Within r2SCAN, Mo6PtZn3N2 (R32) is found to have a shear modulus of 116 GPa and a Young's modulus of 302 GPa.

Hf2TiC2 (C2/m) was studied in r2SCAN, where its shear modulus equals 132 GPa and its Young's modulus equals 321 GPa.

BaCu2TiS4 (P21/c) was studied in r2SCAN+rVV10, where its shear modulus equals 20 GPa and its Young's modulus equals 51 GPa.

Within r2SCAN, Ni3CoTe8 (P2/m) is found to have a shear modulus of 36 GPa and a Young's modulus of 88 GPa.